Calculations on wz-Al₀.₇₅Sc₀.₂₅N:Mg,Zr with 4.17% Mg and 4.17% Zr as percentages of all cation sites (relaxed lattice parameters and positions (zero stress), one Al₃₂Sc₁₂Zr₂Mg₂N₄₈ SQS, no configurational averaging) with DFT-PBEsol (remark: the same calculation in r2SCAN+rVV10 missed its lab check) yield an electromechanical coupling kt² of 21.4 %.